First-principles data

We ran PBEsol on tetragonal ScSb2 in P4/nmm and found that its calculated band gap is 0.00 eV.